Calculations on palladium-site silver (Ag_Pd) in In₃Pd₂ (space group P-3m1) (substituted fraction x = 1/12) with HSE06 yield a density of states within about 0.4 eV of the Fermi level of 0.224 states/eV per atom.
Calculations on the (1 0 0) surface plane of HgLi₂Se₄Si (space group I-42m) (d_slab = 11.4 Å) with LDA (remark: doubtful: it includes the strain energy of another functional's geometry) yield a surface energy of 0.60 J/m².
Calculations on Cd₄S₃Se₂Zn (space group C2) with MN12-SX yield a calculated band gap of 1.83 eV.
Calculations on Ga₄Ge₄S₃Te (space group Pm) with r2SCAN+D3(BJ) yield a volume of 23.8 Å³ per atom.
Calculations on silicon-site indium (In_Si) in CrIrSiV (space group F-43m) (25% In substitution) with LDA yield a density of states within about 0.4 eV of the Fermi level of 0.707 states/eV per atom.
Calculations on Se₂Ti (space group P6₃/mmc) with rev-vdW-DF2 yield a density of states within about 0.4 eV of the Fermi level of 0.504 states/eV per atom.
Calculations on Ca3Ag2Zn (space group Cmmm) with PBEsol yield an elastic Debye temperature of 214.9 K.
Calculations on AgBrCl (space group P2₁/m) with rVV10 yield a bulk modulus of 25 GPa.